Computed values

DFT-PBEsol run on (11-20)-oriented WC-type MoN surface (space group P-6m2, hexagonal), 4.3 Å film finished: WF = 4.16 eV; vs expt.: MoN (phase not stated): work function = 5.33 eV (capacitor top electrode material)